Calculated properties

crystal & symmetry & case & theory & remark & result \\
\hline
Sr4SbTe2Cl & I4/mmm & - & TM & - & reciprocal of the direction-averaged inverse hole effective mass 0.441 mₑ \\
ordered GaMo0.5W0.5O4F & P-4m2 & - & PBEsol & - & reciprocal of the direction-averaged inverse hole effective mass 2.278 mₑ; shear modulus (VRH average) 46.95 GPa; Young's modulus (Voigt–Reuss–Hill average) 122.0 GPa; maximum zone-centre vibrational frequency of the computational cell 1005 1/cm; Poisson's ratio (Voigt–Reuss–Hill average) 0.299; longitudinal sound speed in the polycrystalline material 5.572 km/s \\
AlGa2PAs2 & I-4m2 & - & SCAN+rVV10 & - & reciprocal of the direction-averaged inverse hole effective mass 0.194 mₑ \\
KCu2BiCl6 & R-3 & - & vdW-DF-cx & doubtful & reciprocal of the direction-averaged inverse hole effective mass 3.170 mₑ \\
SbGaSO6 & P312 & - & LDA & - & reciprocal of the direction-averaged inverse hole effective mass 0.481 mₑ \\
GaCd2NaS4 & I-42m & - & PBEsol & - & reciprocal of the direction-averaged inverse hole effective mass 0.442 mₑ; shear modulus (VRH average) 15.19 GPa; Young's modulus (Voigt–Reuss–Hill average) 41.39 GPa; elastic tensor component C11 74.50 GPa; elastic tensor component C12 45.22 GPa; elastic tensor component C13 45.25 GPa \\
Au2RbCs3HCl & Pm & - & LMBJ & - & reciprocal of the direction-averaged inverse hole effective mass 1.624 mₑ \\
Al3BAs2P2 & Fmm2 & - & PBEsol & - & reciprocal of the direction-averaged inverse hole effective mass 0.281 mₑ; maximum zone-centre vibrational frequency of the computational cell 620.2 1/cm; enthalpy of mixing ΔH_mix from the P-4m2 end members B2AsP and Al2AsP 97.39 meV atom⁻¹; shear modulus (VRH average) 53.64 GPa; Young's modulus (Voigt–Reuss–Hill average) 134.8 GPa; Poisson's ratio (Voigt–Reuss–Hill average) 0.257 \\
LaNaSe2 & P-3m1 & - & PBEsol & - & reciprocal of the direction-averaged inverse hole effective mass 0.589 mₑ; shear modulus (VRH average) 16.95 GPa; Young's modulus (Voigt–Reuss–Hill average) 43.48 GPa; elastic tensor component C11 71.66 GPa; elastic tensor component C12 27.39 GPa \\
ordered CsPbICl1.5Br0.5 & Amm2 & - & r2SCAN & - & reciprocal of the direction-averaged inverse hole effective mass 0.244 mₑ; maximum zone-centre vibrational frequency of the computational cell 216.8 1/cm \\
GaAuBe2Se4 & I-42m & - & r2SCAN & - & reciprocal of the direction-averaged inverse hole effective mass 0.333 mₑ \\
ordered K0.5Li0.5TlO & Cm & - & EV93 & - & reciprocal of the direction-averaged inverse hole effective mass 1.638 mₑ \\
ordered AlSb0.25As0.75 & P2_1 & - & r2SCAN & - & reciprocal of the direction-averaged inverse hole effective mass 0.170 mₑ; maximum zone-centre vibrational frequency of the computational cell 352.8 1/cm; enthalpy of mixing ΔH_mix from the Pa-3 end members AlAs and AlSb 22.18 meV atom⁻¹ \\
BiRa4P3H4 & R3m & - & PBEsol & - & reciprocal of the direction-averaged inverse hole effective mass 0.224 mₑ; shear modulus (VRH average) 14.97 GPa; Young's modulus (Voigt–Reuss–Hill average) 38.33 GPa; elastic tensor component C11 55.30 GPa; elastic tensor component C12 19.80 GPa \\
NaGaS2 & P-3m1 & - & LMBJ & doubtful & reciprocal of the direction-averaged inverse hole effective mass 0.714 mₑ \\
RbLiCdS2 & I-4m2 & - & M11-L & - & reciprocal of the direction-averaged inverse hole effective mass 1.040 mₑ \\
CrInCaF6 & P312 & - & HSE06 & - & reciprocal of the direction-averaged inverse hole effective mass 2.268 mₑ; maximum local spin moment 2.589 μB \\
MgKBO3 & C2/c & - & mTASK & doubtful & reciprocal of the direction-averaged inverse hole effective mass 3.546 mₑ \\
HgCaF4 & P4/mmm & (1+1) SL & r2SCAN & doubtful & reciprocal of the direction-averaged inverse hole effective mass 2.372 mₑ \\
Sn3In3SrBa2H3 & R3 & - & SCAN & - & reciprocal of the direction-averaged inverse hole effective mass 0.055 mₑ \\
SnRhAgS4 & Imma & - & r2SCAN & - & reciprocal of the direction-averaged inverse hole effective mass 0.779 mₑ \\
RuNbAs & F-43m & - & OFR2 & - & reciprocal of the direction-averaged inverse hole effective mass 0.617 mₑ \\
Y2Se3 & P2_1/m & - & r2SCAN+rVV10 & - & reciprocal of the direction-averaged inverse hole effective mass 0.790 mₑ \\
AgAcOSe & P4/nmm & - & r2SCAN+D3(BJ) & - & reciprocal of the direction-averaged inverse hole effective mass 0.468 mₑ \\
Sc3LuC2Cl4 & Pm & - & MS-PBEl & - & reciprocal of the direction-averaged inverse hole effective mass 0.991 mₑ \\
PbSr3O4 & Pm-3m & - & PBEsol & - & reciprocal of the direction-averaged inverse hole effective mass 0.159 mₑ; shear modulus (VRH average) 53.97 GPa; Young's modulus (Voigt–Reuss–Hill average) 136.4 GPa; elastic tensor component C11 183.3 GPa; elastic tensor component C12 52.54 GPa \\
Cs3RbBr4 & Cmmm & - & TASK & doubtful & reciprocal of the direction-averaged inverse hole effective mass 2.103 mₑ \\
ordered Mg0.2Cd0.8Se0.2Te0.8 & Imm2 & - & PBEsol & - & reciprocal of the direction-averaged inverse hole effective mass 0.193 mₑ; shear modulus (VRH average) 13.94 GPa; Young's modulus (Voigt–Reuss–Hill average) 37.64 GPa; Poisson's ratio (Voigt–Reuss–Hill average) 0.350; longitudinal sound speed in the polycrystalline material 3.342 km/s \\
Nb2CdMgS7 & C2 & - & r2SCAN & - & reciprocal of the direction-averaged inverse hole effective mass 1.432 mₑ; maximum zone-centre vibrational frequency of the computational cell 444.6 1/cm \\
SnAg2TeO6 & R3 & - & r2SCAN+D3(BJ)-ATM & doubtful & reciprocal of the direction-averaged inverse hole effective mass 2.107 mₑ \\
PtSr3O4 & I4/mmm & - & r2SCAN & doubtful & reciprocal of the direction-averaged inverse hole effective mass 2.255 mₑ \\
Ba4AsSbBr2 & P2/m & - & PBEsol & doubtful & reciprocal of the direction-averaged inverse hole effective mass 0.615 mₑ \\